HfMo2B2 in P4/mbm by Ziman's formula (on r²SCAN's electron-phonon coupling, with PBEsol's spin-orbit correction) => temperature coefficient of the phonon-limited resistivity at 300 K (r2SCAN, with any spin-orbit correction) 0.408 % per K
AuNiSb₂ in P3̄m1 by Ziman's formula (on r²SCAN's electron-phonon coupling, with PBEsol's spin-orbit correction) => temperature coefficient of the phonon-limited resistivity at 300 K (r2SCAN, with any spin-orbit correction) 0.346 % per K
Re₂NbTi in Fm3̄m by Ziman's formula (on r²SCAN's electron-phonon coupling, with PBEsol's spin-orbit correction) => temperature coefficient of the phonon-limited resistivity at 300 K (r2SCAN, with any spin-orbit correction) 0.380 % per K
In₄BiTe₃ in I4/mmm by Ziman's formula (on r²SCAN's electron-phonon coupling, with PBEsol's spin-orbit correction) => temperature coefficient of the phonon-limited resistivity at 300 K (r2SCAN, with any spin-orbit correction) 0.341 % per K
Sr5Al5Sn in P-6m2 by Ziman's formula (on r²SCAN's electron-phonon coupling, with PBEsol's spin-orbit correction) => temperature coefficient of the phonon-limited resistivity at 300 K (r2SCAN, with any spin-orbit correction) 0.365 % per K
HfY₄N₅ in C2/m, spin-orbit: if heavy by Ziman's formula (on r²SCAN's electron-phonon coupling, with PBEsol's spin-orbit correction) => temperature coefficient of the phonon-limited resistivity at 300 K (r2SCAN, with any spin-orbit correction) 0.478 % per K
W₃Nb in Fm3̄m by Ziman's formula (on r²SCAN's electron-phonon coupling, with PBEsol's spin-orbit correction) => temperature coefficient of the phonon-limited resistivity at 300 K (r2SCAN, with any spin-orbit correction) 0.373 % per K
SnY₂Te in R3̄m by Ziman's formula (on r²SCAN's electron-phonon coupling, with PBEsol's spin-orbit correction) => temperature coefficient of the phonon-limited resistivity at 300 K (r2SCAN, with any spin-orbit correction) 0.356 % per K
PtTa in P4/mmm by Ziman's formula (on r²SCAN's electron-phonon coupling, with PBEsol's spin-orbit correction) => temperature coefficient of the phonon-limited resistivity at 300 K (r2SCAN, with any spin-orbit correction) 0.356 % per K
CdHf₃N in Cmcm by Ziman's formula (on r²SCAN's electron-phonon coupling, with PBEsol's spin-orbit correction) => temperature coefficient of the phonon-limited resistivity at 300 K (r2SCAN, with any spin-orbit correction) 0.367 % per K
Hf₄YN₅ in I4/m by Ziman's formula (on r²SCAN's electron-phonon coupling, with PBEsol's spin-orbit correction) => temperature coefficient of the phonon-limited resistivity at 300 K (r2SCAN, with any spin-orbit correction) 0.414 % per K
Hf₃CN₂ in Immm by Ziman's formula (on r²SCAN's electron-phonon coupling, with PBEsol's spin-orbit correction) => temperature coefficient of the phonon-limited resistivity at 300 K (r2SCAN, with any spin-orbit correction) 0.442 % per K